DFT results

The band of the bend of OH bonded to Si (mixed with the Si-O stretch of OH bonded to Si; motion of the slab's own bonds; one mode per cell) at the reacting site before the step O-H* + Hf(NEt2)4 → O-Hf(NEt2)3* + HNEt2 on OH-terminated α-cristobalite SiO₂(101) with 4.9 single Si-OH groups per nm² (lateral cell size 1.6 nm²) was studied in r2SCAN+rVV10, where its share of the assigned vibration in the band equals 61 %.